With r2SCAN meta-GGA, we obtain for monoclinic Rb₃Dy₂TmO₆ (space group C2/m) an enthalpy of formation of -3.0 eV per atom.
With r2SCAN meta-GGA, we obtain for tetragonal Y₂PdGa₇ (space group P4mm) an enthalpy of formation of -0.6 eV per atom.
With r²SCAN+U, we obtain for rhombohedral NiIn₂SnO₆ (space group R3) an enthalpy of formation of -1.8 eV per atom.
With r2SCAN meta-GGA, we obtain for Au2PbBi (space group Amm2) an enthalpy of formation of -0.1 eV per atom.